DFT results

- germanium dioxide (GeO$_2$) (Pa$\bar{3}$, #205), (111) slab: r2SCAN meta-GGA surface energy 1.02 J m⁻²